Simulation summary

Q: What does HSE06 give for Cl_O in a stack of (010)-oriented m-HfO2 between (001)-oriented TiN electrodes with an O excess of 7.5 nm⁻² (9.6 Å from the electrode's outer plane at interface 1, in the monoclinic HfO2, at a site bonded to 3 Hf, 9.4×10¹³ per cm²) (remark: one site in one model)?
A: The charge state at the electrode's Fermi level is 1 e, the number of Bader electrons that the electrode gains from the defect is 0.37, the length of the Cl atom's shortest bond, to Hf is 2.39 Å and the Bader charge of the Cl atom is -0.69 e.

Q: What does HSE06 give for a W(110)/monoclinic HfO2(010)/W(110) heterostructure with 5.6 added O atoms per nm² and La replacing one Hf atom (10.6 Å from the electrode's outer plane at interface 2, in the monoclinic HfO2, at a site bonded to 7 O, 9.4×10¹³ per cm²) (remark: one site in one model)?
A: The charge state at the electrode's Fermi level is -1 e, the number of Bader electrons that the electrode gains from the defect is -0.44, the length of the La atom's shortest bond, to O is 2.23 Å and the Bader charge of the La atom is 2.18 e.

Task: estimate the LAK result for interstitial O in a TiN(001)/m-ZrO2(010)/TiN(001) stack (9.2 Å from the electrode's outer plane at interface 2, in the monoclinic ZrO2, 9.2×10¹³ per cm²) (remark: one site in one model; the defect moves or rebonds away from this site).
Answer: charge state at the electrode's Fermi level -2 e, number of Bader electrons that the electrode gains from the defect -0.79 and Bader charge of the O atom -1.32 e

Task: estimate the HSE06 result for an O vacancy in an Mo(110)–m-HfO2(010)–Mo(110) sandwich containing 5.6 surplus O atoms per nm² (7.3 Å from the electrode's outer plane at interface 2, in the monoclinic HfO2, at a site bonded to 3 Hf, 9.4×10¹³ per cm²) (remark: one site in one model; another charge is nearly as low).
Answer: charge state at the electrode's Fermi level 0.00 e, number of Bader electrons that the electrode gains from the defect 0.00 and shortest distance across the vacancy, Hf-Hf 3.30 Å

Task: estimate the r2SCAN result for an O vacancy in a stack of monoclinic HfO2(001) sandwiched between Ti3AlC(001) electrodes (6.9 Å from the electrode's outer plane at interface 1, in the monoclinic HfO2, at a site bonded to 4 Hf, 7.5×10¹³ per cm²) (remark: one site in one model).
Answer: charge state at the electrode's Fermi level 0.00 e, number of Bader electrons that the electrode gains from the defect 0.01 and shortest distance across the vacancy, Hf-Hf 3.39 Å